Simulation summary

Compound & Space group & Theory & Resistivity of a square wire of width 8 nm at 300 K [μΩ cm] \\
\hline
ScNi$_2$Si$_2$ & I4/mmm, tetragonal & GGA-PBEsol & 17.2 \\
NbMo$_3$ & Fm$\bar{3}$m, cubic & GGA-PBEsol & 15.3 \\
Nb3Se2 & I4/mmm & GGA-PBEsol & 28.8 \\
MoSi2-type Ti$_2$Zn & - & GGA-PBEsol & 56.0 \\
Th2NiIr & P21/m & GGA-PBEsol & 25.2 \\
LaRuSi & P4/nmm, tetragonal & GGA-PBEsol & 43.9 \\
LiBa2Cu & P63/mmc & GGA-PBEsol & 107.1 \\
rock-salt ScSe & Fm-3m & GGA-PBEsol & 47.5 \\
Ti$_3$GeC & Cmcm, orthorhombic & GGA-PBEsol & 21.7 \\
HfPd$_5$ & Cmmm, orthorhombic & GGA-PBEsol & 27.7 \\
ZrNb$_2$C$_3$ & P$\bar{3}$m1, trigonal & GGA-PBEsol & 35.4 \\
TiNbB$_4$ & Immm, orthorhombic & GGA-PBEsol & 16.0 \\
YPt8P2 & C2/m & GGA-PBEsol & 45.1 \\
BiSc2O2 & I4/mmm & GGA-PBEsol & 27.6 \\
Sc$_2$Mg$_2$Ag & I4/mmm, tetragonal & GGA-PBEsol & 38.8 \\